Simulation summary

YInO3 in Pnma, (100) surface, 5.8 Å film by r2SCAN+rVV10 => calculated minimum vertical band gap 2.338 eV
orthorhombic Hf₂Zr₂Al₃ in Cmmm, #65, Cᵢ (q = 0) defect, 28-atom cell, μi = μi(pure element) by DFT-PBEsol => ΔEf 1.24 eV
rhombohedral MgLaPd₂ in R3̄m, #166, (112̄0) surface, thickness t = 9.0 Å by HISS => workfunction 3.50 eV
PtAl₄Ge, (101) slab, slab thickness of about 14 Å, surface indexed in the ordered cell by DFT-HSE06 (remark: doubtful) => workfunction 3.98 eV
orthorhombic BaCdS₂ in Pnma, #62, (001) surface, thickness t = 13.8 Å by DFT-PBEsol => electron affinity 3.82 eV
orthorhombic CuTa₂O₆ (copper(II) tantalate) in Immm, #71, Sn_Ta defect, 1 out of 8 by DFT-HSE06 (remark: doubtful: it includes the strain energy of another functional's geometry) => energy of substitution 7.33 eV
monoclinic Cd₂Ta₂O₇ (cadmium pyrotantalate) in C2/m, #12 by DFT-HSE06 => threshold energy for strong absorption (10 per micrometer) 5.566 eV, R(589 nm) 9.588 %, 589 nm refractive index 1.897, optical extinction coefficient at a wavelength of 589 nm 0.000, 193 nm refractive index 2.396, optical extinction coefficient at a wavelength of 193 nm 0.519
cubic Zr₄CuAu₃In₄ in P4̄3m, #215 by DFT-PBEsol => cell volume per atom 21.4 Å^3/atom